When Mg-doped Σ7 (21-30)[0001] symmetric tilt grain boundary of hcp Ru (one solute per 0.61 nm² of boundary area) is calculated with DFT (r2SCAN) (remark: only its sign was checked against measurements; the host has moments that may be an artifact), the Rice-Wang change in the work of separation per solute atom (negative if embrittling) (solute left where the cleavage finds it) is -0.34 eV and the change in the work of separation per area (solute left where the cleavage finds it) is -0.09 J/m². We ran DFT-PBEsol on H-segregated Mo(110)/wz-AlN(000-1) coincidence interface, N-terminated (1 solute per 0.84 nm², 6:5 surface unit cell match, twist angle 19.5°, AlN strain 1.4% and -0.6%) (remark: the same calculation in r2SCAN missed its lab check; an idealized interface, with no sites tried inside the AlN; includes a transfer of charge that parted faces wouldn't have) and found that its Rice-Wang change in the work of separation per solute atom (negative if embrittling) (solute on the AlN fracture surface) is -2.64 eV. We ran DFT (r2SCAN) on P substituting for Si at the coincidence interface of tetragonal MoSi2(110) with Si-terminated 3C-SiC(111) (1 solute per 0.71 nm², 4:9 surface unit cell match, twist angle 0.1°, SiC strain -2% and -2.3%) (remark: this method missed its lab check; an idealized interface, with no sites tried inside the SiC) and found that its Rice-Wang change in the work of separation per solute atom (negative if embrittling) (solute on the MoSi2 fracture surface) is 0.24 eV and its change in the work of separation per area (solute on the MoSi2 fracture surface) is 0.05 J/m². When Ti-doped Al Σ5 (310)[001] symmetric tilt grain boundary (fcc) (one solute per 1.01 nm² of boundary area) is calculated with DFT (r2SCAN) (remark: only its sign was checked against measurements; may depend on the cell's size), the Rice-Wang change in the work of separation per solute atom (negative if embrittling) (solute at its most stable site on either fracture surface) is -0.08 eV and the change in the work of separation per area (solute at its most stable site on either fracture surface) is -0.01 J/m². When Cu at the bcc Mo Σ13 (431)[-111] symmetric tilt boundary (one solute per 1.01 nm² of boundary area) is calculated with DFT-PBEsol (remark: only its sign in r2SCAN was checked against measurements), the Rice-Wang change in the work of separation per solute atom (negative if embrittling) (solute at its most stable site on either fracture surface) is -0.58 eV. We ran DFT (r2SCAN) on S at the Rh(111)/TiN(111) coincidence interface with N-terminated TiN (1 solute per 1.00 nm², 16:13 surface unit cell match, twist angle 13.9°, TiN strain -0.4% and -0.4%) (remark: this method missed its lab check; an idealized interface, with no sites tried inside the TiN; the host has moments that may be an artifact) and found that its Rice-Wang change in the work of separation per solute atom (negative if embrittling) (solute on the Rh fracture surface) is -2.23 eV and its change in the work of separation per area (solute on the Rh fracture surface) is -0.36 J/m². When interfacial Cl at coincident Cu(111)/Ru(0001) (one solute per 0.72 nm² of interface, lattice-matched at 13:12 surface cells with a 16.1° twist, mismatch strain of -2.7% and -2.7% taken up by Ru) is calculated with DFT-PBEsol (remark: the same calculation in r2SCAN missed its lab check; an idealized interface, with no sites tried inside the Ru; the conductor would break within itself first), the Rice-Wang change in the work of separation per solute atom (negative if embrittling) (solute on the Cu fracture surface) is -3.12 eV. When Re segregant at the coincidence interface between Cu(111) and β-Si3N4(0001) (1 solute per 0.50 nm², 9:1 surface unit cell match, twist angle 0°, Si3N4 strain -0.3% and -0.3%) is calculated with DFT (r2SCAN) (remark: this method missed its lab check; an idealized interface, with no sites tried inside the Si3N4; the conductor would break within itself first; the fracture surfaces are metastable; includes a transfer of charge that parted faces wouldn't have), the Rice-Wang change in the work of separation per solute atom (negative if embrittling) (solute on the Si3N4 fracture surface) is 0.55 eV and the change in the work of separation per area (solute on the Si3N4 fracture surface) is 0.18 J/m². We ran DFT-PBEsol on Ru at the Σ5 (210)[001] symmetric tilt grain boundary in fcc Ir (one solute atom per 0.83 nm²) (remark: only its sign in r2SCAN was checked against measurements; the fracture surfaces are metastable) and found that its Rice-Wang change in the work of separation per solute atom (negative if embrittling) (solute at its most stable site on either fracture surface) is -0.02 eV. When theta-phase CuAl2, (112)[1-10] symmetric tilt GB, Co on Cu site (one solute per 0.83 nm² of boundary area) is calculated with RPBE (remark: not checked against measurements; the fracture surfaces are metastable), the Rice-Wang change in the work of separation per solute atom (negative if embrittling) (solute left where the cleavage finds it) is 0.72 eV. When interstitial boron at the coincidence boundary between the (110) face of tetragonal WSi2 and the Ti-terminated TiN(111) surface (1 solute per 0.71 nm², 4:9 surface unit cell match, twist angle 0.2°, TiN strain 1.2% and 0.4%) is calculated with DFT-PBEsol (remark: the same calculation in r2SCAN missed its lab check; an idealized interface, with no sites tried inside the TiN; the conductor would break within itself first), the Rice-Wang change in the work of separation per solute atom (negative if embrittling) (solute on the WSi2 fracture surface) is -0.13 eV. We ran DFT (r2SCAN) on interstitial H atom at the (211) twin interface of WSi2 (C11b) (one solute per 0.85 nm² of boundary area) (remark: not checked against measurements) and found that its Rice-Wang change in the work of separation per solute atom (negative if embrittling) (solute at its most stable site on either fracture surface) is -1.27 eV, its change in the work of separation per area (solute at its most stable site on either fracture surface) is -0.24 J/m² and its free-surface segregation energy from an interstitial site in bulk WSi2 (negative if bound) (solute at its most stable site on either fracture surface) is -2.08 eV. We ran DFT-PBEsol on Sn segregated to the coincidence interface between Mo(001) and TiN(001) (1 solute per 0.79 nm², 8:9 surface unit cell match, twist angle 45°, TiN strain -0.7% and -0.7%) (remark: the same calculation in r2SCAN missed its lab check; an idealized interface, with no sites tried inside the TiN) and found that its Rice-Wang change in the work of separation per solute atom (negative if embrittling) (solute on the TiN fracture surface) is 1.36 eV. We ran RPBE on Cl at the Σ3 (111)[1-10] symmetric tilt grain boundary in fcc Cu (one solute atom per 0.66 nm²) (remark: only its sign in r2SCAN was checked against measurements) and found that its Rice-Wang change in the work of separation per solute atom (negative if embrittling) (solute left where the cleavage finds it) is -2.91 eV. We ran DFT (r2SCAN) on interstitial N at the metastable form of the coincidence interface of Al3Sc(111) with N-terminated wurtzite AlN(000-1) (one solute atom per 1.16 nm², matched at 4:13 surface cells, rotated by 13.9°, AlN strained by 3.2% and 3.2%) (remark: this method missed its lab check; an idealized interface, with no sites tried inside the AlN; the clean interface may be only metastable; the fracture surfaces are metastable; the conductor would break within itself first) and found that its Rice-Wang change in the work of separation per solute atom (negative if embrittling) (solute on the Al3Sc fracture surface) is 0.28 eV and its change in the work of separation per area (solute on the Al3Sc fracture surface) is 0.04 J/m². We ran DFT-PBEsol on interstitial C at the Σ9 (221)[1-10] STGB in NiAl (CsCl type) (one solute per 0.74 nm² of boundary area) (remark: not checked against measurements; the cut leaves faces that lie above the crystal's plain ones) and found that its Rice-Wang change in the work of separation per solute atom (negative if embrittling) (solute at its most stable site on either fracture surface) is -1.28 eV. When Cl substituting for Co at the coincidence interface of Si-terminated CoSi2(111) with N-terminated wurtzite AlN(000-1) (one solute atom per 1.10 nm², matched at 9:13 surface cells, rotated by 13.9°, AlN strained by 0.7% and 0.7%) is calculated with RPBE (remark: the same calculation in r2SCAN missed its lab check; an idealized interface, with no sites tried inside the AlN; the conductor would break within itself first), the Rice-Wang change in the work of separation per solute atom (negative if embrittling) (solute on the CoSi2 fracture surface) is -2.14 eV. When Zr at the Cu(111)/TiN(111) coincidence interface with N-terminated TiN (1 solute per 0.66 nm², 4:3 surface unit cell match, twist angle 30°, TiN strain -2.4% and -2.4%) is calculated with DFT (r2SCAN) (remark: this method missed its lab check; an idealized interface, with no sites tried inside the TiN; the two sides sheared, so it depends on the coverage), the Rice-Wang change in the work of separation per solute atom (negative if embrittling) (solute on the TiN fracture surface) is -1.93 eV and the change in the work of separation per area (solute on the TiN fracture surface) is -0.47 J/m². We ran DFT (r2SCAN) on Cu at the Ru(0001)/Ta-terminated WC-type TaN(0001) coincidence interface (1 solute per 1.01 nm², 16:13 surface unit cell match, twist angle 13.9°, TaN strain 2.2% and 2.2%) (remark: this method missed its lab check; an idealized interface, with no sites tried inside the TaN; the host has moments that may be an artifact; the conductor would break within itself first) and found that its Rice-Wang change in the work of separation per solute atom (negative if embrittling) (solute on the Ru fracture surface) is -0.11 eV and its change in the work of separation per area (solute on the Ru fracture surface) is -0.02 J/m². We ran DFT-PBEsol on Si substituting for Rh at the Σ3 (112)[1-10] symmetric tilt grain boundary in RhAl with the CsCl structure (one solute per 0.87 nm² of boundary area) (remark: not checked against measurements) and found that its Rice-Wang change in the work of separation per solute atom (negative if embrittling) (solute at its most stable site on either fracture surface) is -2.31 eV. When carbon atom in an interstitial hole at the Σ5 (210)[001] symmetric tilt coincidence-site-lattice boundary in CsCl-structure RuAl (one solute per 1.19 nm² of boundary area) is calculated with DFT-PBEsol (remark: not checked against measurements), the Rice-Wang change in the work of separation per solute atom (negative if embrittling) (solute at its most stable site on either fracture surface) is -0.54 eV. When Si at the Al(111)/TiN(111) coincidence interface with Ti-terminated TiN (1 solute per 0.90 nm², 13:12 surface unit cell match, twist angle 16.1°, TiN strain -1.7% and -1.7%) is calculated with RPBE (remark: the same calculation in r2SCAN missed its lab check; an idealized interface, with no sites tried inside the TiN; the fracture surfaces are metastable; the conductor would break within itself first), the Rice-Wang change in the work of separation per solute atom (negative if embrittling) (solute on the Al fracture surface) is 0.31 eV. When C at the Ir(111)/TiN(111) coincidence interface with Ti-terminated TiN (1 solute per 1.02 nm², 16:13 surface unit cell match, twist angle 13.9°, TiN strain 0.8% and 0.8%) is calculated with RPBE (remark: the same calculation in r2SCAN missed its lab check; an idealized interface, with no sites tried inside the TiN; the conductor would break within itself first), the Rice-Wang change in the work of separation per solute atom (negative if embrittling) (solute on the TiN fracture surface) is -0.42 eV. When Ni-site S at the (011) twin boundary in NiSi (MnP structure type) (one solute per 0.66 nm² of boundary area) is calculated with DFT (r2SCAN) (remark: not checked against measurements), the Rice-Wang change in the work of separation per solute atom (negative if embrittling) (solute left where the cleavage finds it) is -1.91 eV, the change in the work of separation per area (solute left where the cleavage finds it) is -0.46 J/m² and the free-surface segregation energy from a substitutional site in bulk NiSi (negative if bound) (solute left where the cleavage finds it) is -2.24 eV.